Computed values

| Crystal | Space group | Method | DOS at the Fermi level [per eV per atom] |
|---|---|---|---|
| InMgSc | P-62m | DFT-r2SCAN | 0.17 |
| Co3Cr2Ir3 | Pm | DFT-r2SCAN | 0.61 |
| La3RhAg | Cmcm | DFT-r2SCAN | 1.11 |
| CRu3Sc | Pm-3m | DFT-r2SCAN | 0.46 |
| Ta5W | C2/m | DFT-r2SCAN | 1.03 |
| CoGeNiZn | F-43m | DFT-r2SCAN | 0.26 |
| AsMnPd6 | P4/mmm | DFT-r2SCAN | 0.59 |
| Mg13Ag3 | P-6m2 | DFT-r2SCAN | 0.29 |
| Al2Au3Pd3 | P-62m | DFT-r2SCAN | 0.41 |
| GeTe8Ti4 | R3m | r2SCAN+rVV10 | 0.39 |
| Sc4PtGe3 | Pmm2 | DFT-r2SCAN | 0.59 |
| Cr4Sc2Si5 | Ibam | DFT-r2SCAN | 0.51 |
| PdTe2Zr6 | P-62m | DFT-r2SCAN | 0.50 |
| Fe2Sb | I4/mmm | DFT-r2SCAN | 0.43 |
| BaPdSb | I41md | r2SCAN+rVV10 | 0.53 |
| Al3Ni | Cmcm | DFT-r2SCAN | 0.29 |